Calculated properties

Ge(111), with one Cl on each top Ge atom, etch step (*Ge)3GeCl + H2O(g) → (*Ge)3Ge(OH) + HCl(g) (H2O replacing Cl), 1.25 nm² cell | r2SCAN+rVV10 (remark: its k-points omit Γ, so the gap may be too wide) | pre-reaction highest occupied energy level of the slab with respect to vacuum: -6.28 eV | energy of the lowest unoccupied state of the initial slab, referenced to vacuum: -4.91 eV | highest occupied orbital energy ε_HOMO of the slab relative to E_vac (post-step, any volatile product removed): -6.22 eV
SiO₂ (amorphous, Si-CH₃ coverage 4.1 nm⁻²), etch step (*O)2Si(CH3)2 + HF(g) + H2O(g) → (*O)2SiF(CH3) + CH4(g) + H2O(g) (HF replacing CH3, with H2O as the proton's relay), central Si with r(Si–O) = 1.64, 1.65 Å and r(Si–C) = 1.84, 1.85 Å before reaction, scissile bond 1.85 Å, A_cell = 1.45 nm² | r2SCAN+rVV10 (remark: may include the release of crowding strain; one patch of a glass that a learned potential made; one site of one small amorphous model) | highest occupied orbital energy ε_HOMO of the slab relative to E_vac (post-step, any volatile product removed): -7.76 eV | vacuum-aligned lowest unoccupied level of the product slab, free of gaseous products: -1.28 eV | change in perpendicular dipole moment per cell from the starting surface to the end of the step (positive towards the vacuum, any evolved gas removed): -0.15 e Å
initially clean Si(100)-p(2×2) with buckled dimers after adsorption of 6.8 HCl molecules per nm², surface unit cell of 1.18 nm² | r2SCAN+rVV10 (remark: a rebuilt layer, which a real surface needn't reach; this method missed its lab check on level shifts) | E_VBM − E_vac of the slab: -6.08 eV | conduction band minimum of the slab relative to vacuum: -4.46 eV
amorphous Si₃N₄ surface terminated with 4.3 NH₂ and 4.3 NH per nm², etch step (*N)SiF3 + HF(g) + NH3(g) → *NH + NH3(g) + SiF4(g) (HF breaking the last Si-N back bond, with NH3 as the proton's relay; once the site has reacted with 2 HF; the site also has a dative bond to *NH2), scission of the 1.73 Å bond at five-coordinate Si, initially bound to F (1.61, 1.61, 1.63 Å) and N (1.73, 2.15 Å), 1.16 nm² cell | r2SCAN+rVV10 (remark: its edge-sharing tetrahedra may be unusually reactive; one patch of a glass that a learned potential made; one site of one small amorphous model; the surface is metastable, as it has a lower form) | highest occupied orbital energy ε_HOMO of the slab relative to E_vac (post-step, any volatile product removed): -4.83 eV | vacuum-aligned lowest unoccupied level of the product slab, free of gaseous products: -0.82 eV | change in perpendicular dipole moment per cell from the starting surface to the end of the step (positive towards the vacuum, any evolved gas removed): 0.05 e Å
hydrogen-terminated Si(001)-2×1 surface, reaction GeCl2(g) + H* → GeHCl2* (insertion in a surface bond) at a surface Ge atom next to Si, 2.36 nm² surface cell | r2SCAN+rVV10 (remark: its k-points omit Γ, so the gap may be too wide) | vacuum-aligned highest occupied eigenvalue of the initial slab: -5.38 eV | E_LUMO of the slab vs. vacuum (before the step): -3.39 eV